formula  symmetry  system  method  remark  electron effective mass [m_e]
SrSc2TiO6  R32  -  BLYP  -  1.17
Li2ZrWO6  R3  -  DFT-PBEsol  doubtful  1.49
YScTaNbO8  P2  -  DFT-PBEsol  -  2.14
HgMg3S2Se2  Cmm2  -  RPBE  -  0.18
AgNaCl2  R-3m  -  DFT-PBEsol  -  0.34
CaMg2Bi2  P-3m1  -  r²SCAN+D3(BJ)  -  0.29
Cs2SnGeBr6  P4/m  under biaxial strain of +2.4% in the (100) plane  DFT-PBE  -  0.11
MgZnSSe  P3m1  -  DFT-r2SCAN  -  0.21